formula, symmetry, system, method, mean outward shift of the defect site's first shell of neighbours [Å], largest shift of a host atom [Å]
Ti₆NO, "R3̄, #148", "neutral nitrogen vacancy, 32-atom cell", r2SCAN meta-GGA, 0.006, 0.061